Computed values

DFT (PBEsol) gives the band of the Si-O stretch of OH bonded to Hf and Si (one mode per cell) at the reacting site after the step O-HfCl3* + glycol → O-HfCl2(OCH2CH2OH)* + HCl (earlier: HfCl4 binds at O-H and loses Cl as HCl) on (101)-oriented alpha-cristobalite SiO$_{2}$ with 4.9 Q3 Si-OH surface sites per nm² (supercell cross-section 1.6 nm²) (remark: not checked against measurements; another conformer than in r2SCAN+rVV10; the product may have lower forms; rough, from few k-points) an I$_{IR}$ per cell (in-plane, x + y) of 170 km/mol.
r2SCAN+rVV10 predicts that the band of the As-H stretch of AsH2 bonded to Si (2 modes per cell) at the reacting site after the step AsH3(g) → AsH2* + H* (at the two atoms of one dimer (bare Si and bare Si)) on clean (2 × 1) Si(001) surface (supercell cross-section 2.4 nm²) (remark: not checked against measurements; the product may have lower forms) has an IR intensity per cell from the dynamic dipole normal to the surface of 3.9 km/mol.